DFT results

We ran DD-PBE0 on HSE06 geometries on the niobium-fluorine pair (Nb$_{\mathrm{Hf}}$–F$_{\mathrm{i}}$) in monoclinic HfO$_{2}$ (P2$_{1}$/c, no. 14) (charge +1, spin 1/2, about C1 symmetry, nucleus: Hf with 7 O at 2.04 to 2.24 Å, 4.23 Å from the atom with the most spin) and found that its net unpaired spin inside the atomic Voronoi polyhedron is 0.005 electrons.

When the tantalum-hydrogen pair (Ta$_{\mathrm{Zr}}$–H$_{\mathrm{i}}$) in monoclinic ZrO$_{2}$ (charge +1, spin 1/2, about C1 symmetry, nucleus: Zr with 7 O at 2.05 to 2.28 Å, 3.43 Å from the atom with the most spin) is calculated with HSE (remark: this charge is never the stable one), the net unpaired spin inside the atomic Voronoi polyhedron is 0.006 electrons, the atomic s spin population ρ$_{s}$ (PAW sphere) is 0.001 electrons and the d-projected spin magnetization within the atom's PAW sphere is 0.005 electrons.

We ran r2SCAN on HSE06 geometries on the magnesium-phosphorus pair (Mg$_{\mathrm{Si}}$–P$_{\mathrm{C}}$) in 4H-SiC (4H polytype, charge +2, spin 3/2, on the quasi-cubic site of C and the quasi-cubic site of Si, about C3v symmetry, nucleus: Si with 4 C at 1.85 to 1.88 Å, 1.85 Å from the atom with the most spin, mean of 6 alike) and found that its net unpaired spin inside the atomic Voronoi polyhedron is -0.001 electrons.

When the gallium-nitrogen pair (Ga$_{\mathrm{Ge}}$–N$_{\mathrm{Ge}}$) in diamond-cubic Ge (at the measured lattice, charge -1, spin 1/2, about C3v symmetry, nucleus: Ge with 4 Ge at 2.45 to 2.46 Å, 8.27 Å from the atom with the most spin, mean of 6 alike) is calculated with r2SCAN on HSE06 geometries (remark: the cell is far too small for this state; sensitive to the k-mesh), the net unpaired spin inside the atomic Voronoi polyhedron is 0.009 electrons.

When Te on P's site next to a vacancy of Ga in zinc-blende GaP (F-43m) (charge +1, spin 3/2, about C3v symmetry, nucleus: Ga with 3 P at 2.34 to 2.35 Å and 1 Te at 2.68 Å, 4.58 Å from the atom with the most spin, mean of 3 alike) is calculated with DD-PBE0 on HSE06 geometries (remark: the ground state is unsure), the net unpaired spin inside the atomic Voronoi polyhedron is 0.029 electrons.

We ran HSE on Rh on Ga's site in wurtzite GaN (P63mc) (charge +1, spin 1/2, about C1 symmetry, nucleus: Rh with 4 N at 1.95 to 2.00 Å, part of the defect and with the most spin) and found that its net unpaired spin inside the atomic Voronoi polyhedron is 0.573 electrons, its PAW-sphere p spin population of the atom is 0.032 electrons, its d-projected spin magnetization within the atom's PAW sphere is 0.499 electrons and its f-projected spin magnetization within the atom's PAW sphere is 0.001 electrons.

We ran r2SCAN on HSE06 geometries on the carbon-nitrogen pair (C$_{\mathrm{N}}$–N$_{\mathrm{O}}$) in sinoite (Si$_{2}$N$_{2}$O) (charge -1, spin 1/2, about C1 symmetry, nucleus: Si with 1 O at 1.63 Å, 2 N at 1.73 Å and 1 C at 1.79 Å, 1.79 Å from the atom with the most spin) and found that its net unpaired spin inside the atomic Voronoi polyhedron is 0.016 electrons.

We ran DD-PBE0 on HSE06 geometries on the hafnium-hafnium pair (Hf$_{\mathrm{La}}$–Hf$_{\mathrm{La}}$) in hexagonal La$_{2}$O$_{3}$ (P$\bar{3}$m1, no. 164) (charge +1, spin 1/2, about C1 symmetry, nucleus: La with 7 O at 2.38 to 3.04 Å, 3.48 Å from the atom with the most spin, mean of 2 alike) (remark: this charge is never the stable one) and found that its net unpaired spin inside the atomic Voronoi polyhedron is 0.107 electrons.

We ran r2SCAN on HSE06 geometries on the yttrium-yttrium pair (Y$_{\mathrm{Hf}}$–Y$_{\mathrm{Hf}}$) in zircon-type HfSiO$_{4}$ (charge 0, spin 1, about C2h symmetry, nucleus: Y with 8 O at 2.13 to 2.45 Å, part of the defect, 2.35 Å from the atom with the most spin, mean of 2 alike) and found that its net unpaired spin inside the atomic Voronoi polyhedron is -0.010 electrons.

When a substitutional niobium impurity at the aluminum site (Nb$_{\mathrm{Al}}$) in corundum (Al$_{2}$O$_{3}$) (charge -1, spin 3/2, about C3 symmetry, nucleus: Nb with 6 O at 2.11 to 2.16 Å, part of the defect and with the most spin) is calculated with HSE, the net unpaired spin inside the atomic Voronoi polyhedron is 2.192 electrons, the atomic s spin population ρ$_{s}$ (PAW sphere) is 0.014 electrons, the PAW-sphere p spin population of the atom is 0.017 electrons and the d-projected spin magnetization within the atom's PAW sphere is 2.136 electrons.

When a substitutional nickel impurity at the yttrium site (Ni$_{\mathrm{Y}}$) in cubic Y$_{2}$O$_{3}$ (Ia$\bar{3}$, no. 206) (charge -2, spin 1/2, on the Y site with 6 O at a mean 2.28 Å, about C1 symmetry, nucleus: Y with 6 O at 2.21 to 2.35 Å, 3.21 Å from the atom with the most spin) is calculated with HSE, the net unpaired spin inside the atomic Voronoi polyhedron is -0.013 electrons, the atomic s spin population ρ$_{s}$ (PAW sphere) is -0.001 electrons, the PAW-sphere p spin population of the atom is -0.003 electrons, the d-projected spin magnetization within the atom's PAW sphere is -0.007 electrons and the f-projected spin magnetization within the atom's PAW sphere is -0.001 electrons.

When the aluminum-yttrium pair (Al$_{\mathrm{Hf}}$–Y$_{\mathrm{Zr}}$) in ordered Hf$_{0.5}$Zr$_{0.5}$O$_{2}$ (Pc, no. 7) (polar orthorhombic phase, Hf and Zr in alternate (001) planes, charge -1, spin 1/2, about C1 symmetry, nucleus: Hf with 7 O at 2.03 to 2.28 Å, 4.63 Å from the atom with the most spin) is calculated with r2SCAN on HSE06 geometries (remark: this charge is never the stable one), the net unpaired spin inside the atomic Voronoi polyhedron is 0.001 electrons.

When B on C's site next to B on C's site in C (Fd-3m) (charge -1, spin 1/2, about D3d symmetry, nucleus: C with 4 C at 1.54 Å, 4.25 Å from the atom with the most spin, mean of 6 alike) is calculated with r2SCAN on HSE06 geometries, the net unpaired spin inside the atomic Voronoi polyhedron is 0.002 electrons.

We ran HSE on the phosphorus-phosphorus pair (P$_{\mathrm{In}}$–P$_{\mathrm{In}}$) in ZB InP (charge +1, spin 1/2, about C1 symmetry, nucleus: P with 1 P at 2.23 Å and 3 In at 2.59 to 2.64 Å, 4.1 Å from the atom with the most spin) (remark: this charge is never the stable one) and found that its net unpaired spin inside the atomic Voronoi polyhedron is 0.073 electrons, its atomic s spin population ρ$_{s}$ (PAW sphere) is 0.004 electrons, its PAW-sphere p spin population of the atom is 0.027 electrons and its d-projected spin magnetization within the atom's PAW sphere is 0.004 electrons.

We ran HSE on interstitial chromium (Cr$_{\mathrm{i}}$) in zinc-blende Si$_{0.5}$Ge$_{0.5}$ (an ordered alloy, charge +1, spin 5/2, about Td symmetry, nucleus: Ge with 4 Si at 2.39 to 2.40 Å, 4.9 Å from the atom with the most spin, mean of 4 alike) and found that its net unpaired spin inside the atomic Voronoi polyhedron is 0.007 electrons, its atomic s spin population ρ$_{s}$ (PAW sphere) is 0.003 electrons and its d-projected spin magnetization within the atom's PAW sphere is 0.002 electrons.

When N on Si's site next to Se on Si's site in diamond cubic Si (Fd-3m) (charge 0, spin 1/2, about C3v symmetry, nucleus: Si with 4 Si at 2.35 to 2.37 Å, 3.75 Å from the atom with the most spin, mean of 6 alike) is calculated with r2SCAN on HSE06 geometries (remark: the cell is far too small for this state; sensitive to the k-mesh), the net unpaired spin inside the atomic Voronoi polyhedron is 0.010 electrons.

When the aluminum-boron pair (Al$_{\mathrm{Si}}$–B$_{\mathrm{Si}}$) in β-Si$_{3}$N$_{4}$ (charge -1, spin 1/2, about Cs symmetry, nucleus: Si with 4 N at 1.73 to 1.76 Å, 3.22 Å from the atom with the most spin, mean of 2 alike) is calculated with DD-PBE0 on HSE06 geometries, the net unpaired spin inside the atomic Voronoi polyhedron is 0.000 electrons.

We ran HSE on the silver-vacancy pair (Ag$_{\mathrm{Zn}}$–V$_{\mathrm{O}}$) in wurtzite ZnO (charge 0, spin 1/2, about Cs symmetry, nucleus: Ag with 3 O at 2.33 to 2.34 Å, part of the defect and with the most spin) (remark: this charge is never the stable one) and found that its net unpaired spin inside the atomic Voronoi polyhedron is 0.192 electrons, its atomic s spin population ρ$_{s}$ (PAW sphere) is 0.035 electrons, its PAW-sphere p spin population of the atom is 0.017 electrons and its d-projected spin magnetization within the atom's PAW sphere is -0.026 electrons.

When the indium-nitrogen pair (In$_{\mathrm{Sn}}$–N$_{\mathrm{O}}$) in cassiterite (SnO$_{2}$) (charge +3, spin 1/2, about C1 symmetry, nucleus: Sn with 6 O at 2.00 to 2.24 Å, 3.16 Å from the atom with the most spin) is calculated with r2SCAN on HSE06 geometries, the net unpaired spin inside the atomic Voronoi polyhedron is 0.012 electrons.

We ran PBEsol on HSE06 geometries on the aluminum-lithium pair (Al$_{\mathrm{Si}}$–Li$_{\mathrm{i}}$) in low quartz (SiO$_{2}$) (charge +1, spin 1/2, about C1 symmetry, nucleus: Si with 4 O at 1.60 to 1.64 Å, 3.85 Å from the atom with the most spin) (remark: HSE06, which gave the structure, may spread the hole too far) and found that its net unpaired spin inside the atomic Voronoi polyhedron is -0.001 electrons.

When a substitutional manganese impurity at the titanium site (Mn$_{\mathrm{Ti}}$) in anatase (TiO$_{2}$) (charge +1, spin 2, about Cs symmetry, nucleus: Mn with 6 O at 1.84 to 1.94 Å, part of the defect and with the most spin) is calculated with PBEsol on HSE06 geometries (remark: a lower, rearranged state exists; a state with opposed spins is lower; the ground state is unsure; not a gapped ground state in this method), the net unpaired spin inside the atomic Voronoi polyhedron is 2.594 electrons.